Simulation summary

Within DFT (r2SCAN), an extra Al atom in organosilicate glass (SiCOH) with two methyl groups to three Si (charge +1, mean over cells) (remark: not checked against measurements; the glass is a bond-switching model; charge or spin leaves the guest in some cells; a lower path may be missing) is found to have a diffusion barrier for 10 Å of travel starting at the global-minimum site of 3.47 eV. the reaction Rh(cod)(Cp)* → Rh(cyclo[CCHCHCHCH])(cod)* + H* on Rh(111) precovered with 3.8 NH per nm² (1.57 nm² cell, cod: 1,5-cyclooctadiene) was studied in harmonic transition-state theory on r2SCAN+rVV10//rev-vdW-DF2 (remark: the same calculation in rev-vdW-DF2 missed its lab check on clean surfaces' barriers; the slab's lower magnetic state isn't used; may be too fast, as any rise to the separated fragments isn't counted), where its log10 of the rate constant of the forward reaction in s⁻¹ at 200 °C equals 13.0, its log10 of the rate constant of the forward reaction in s⁻¹ at 300 °C equals 13.1 and its log10 of the rate constant of the forward reaction in s⁻¹ at 400 °C equals 13.1. Within HSE06 on r2SCAN geometries, interstitial H (charge 0; as H on metal; nearest metals In at 1.9 Å, Ga at 2.5 Å, In at 3.0 Å, Zn at 3.2 Å and In at 3.3 Å) in amorphous In-Ga-Zn-O (In:Ga:Zn = 2:1:1) (remark: not checked against measurements; a learned potential made the glass; the structure isn't a minimum in HSE06; this form is never the stable one in HSE06) is found to have an rms width of the whole ESR spectrum from In, Ga and H hyperfine coupling of 75.3 mT, an overall ESR hyperfine broadening from In, Ga and H nuclei (standard deviation σ, single dominant nucleus excluded) of 18.3 mT and a participation ratio (PR) of the spin density as a fraction of a roughly 170-atom cell of 0.036. Within DFT (r2SCAN), carbon interstitial migration in sapphire (Al2O3) (path: the lowest for long-range travel, charge -2) (remark: not checked against measurements) is found to have a lowest eigenvalue of the saddle-point elastic dipole tensor relative to the orientation-averaged ground state (positive for lattice expansion) of -9.0 eV, a middle principal value of the elastic dipole difference between the transition state and the orientational average of the ground state, positive for expansion of 7.1 eV and a largest principal value of the saddle-point elastic dipole tensor relative to the orientationally averaged ground-state dipole tensor (positive for lattice expansion) of 18.3 eV. Within rev-vdW-DF2, an ordered monolayer of the thiol C4H10S (R-SH → RS* + ½ H2, R = butyl) on bare Ag(111) (4.63 molecules per nm², 1 per cell) (remark: not checked against measurements; without the metal adatoms that real thiolates bind) is found to have a reaction energy per molecule relative to the uncoated surface and gas-phase molecules (negative = favorable) of -0.97 eV and a reaction energy per unit area relative to the uncoated surface and gas-phase molecules (negative = favorable) of -4.5 eV/nm². An O atom (bonded to 2 In and 1 Ga; 3.27 Å from the defect) at interstitial H (charge -1; as H on metal; nearest metals In at 1.8 Å, Ga at 1.9 Å, Ga at 3.2 Å, In at 3.3 Å and Ga at 3.7 Å) in amorphous In-Ga-O with In:Ga = 1:2 was studied in HSE06 on r2SCAN geometries (remark: such values missed their lab check; a learned potential made the glass; usually not the lowest form at this charge), where its ¹⁷O quadrupole coupling constant (C_Q) equals 5.32 MHz. Within DD-PBE0 on HSE06 geometries, Na on Ga's site in wurtzite GaN (P63mc) (charge -1, spin 1/2, about Cs symmetry, nucleus: Ga with 4 N at 1.94 to 1.95 Å, 3.43 Å from the atom with the most spin) (remark: the isotropic part lacks core polarization) is found to have an isotropic hf interaction constant a of ⁶⁹Ga of -10.1 MHz and an anisotropic part (A∥ − a_iso)/2 of the ⁶⁹Ga hyperfine interaction of 0.49 MHz. The band of the umbrella of CH3 bonded to Si (3 modes per cell) at the reacting site after the step O-H* + SiMe3(NMe2) → O-SiMe3* + HNMe2 on OH-functionalized 4H-SiC(0001) with one group per top-layer Si atom (cell area 1.0 nm²) was studied in rev-vdW-DF2 (remark: an idealized termination; the product may have lower forms), where its intensity-weighted band centre (harmonic) equals 1238 cm^-1.